Simulation summary

BiAlScLiO6 (R3, No. 146) by r²SCAN+SOC => computed bandgap energy 1.79 eV